DFT results

* Mn₂TiSnO₆ (R3): r²SCAN + SOC magnetocrystalline anisotropy constant -0.056 MJ/m³, magnetic anisotropy ΔE -0.020 meV per magnetic atom
* Sr₂NiSi (R3m): r²SCAN+rVV10 V/N 29.9 A^3/atom
* film of hexagonal CdS(11-20) on SiO₂(110) [I-42d]: r²SCAN+rVV10 ideal work of separation 0.22 J m-2, closest atomic contact across the interface 2.53 angstrom, interface dipole potential step ΔV 0.55 eV
* Ca₃Ir₂As₃ (Cmcm): r2SCAN meta-GGA electric field gradient V_zz at Ir 18.9 ×10²¹ V/m², EFG asymmetry parameter η at the Ir site 0.10, size of the Ir NMR quadrupolar coupling C_Q 373 MHz, highest-frequency Ir NQR line 187 MHz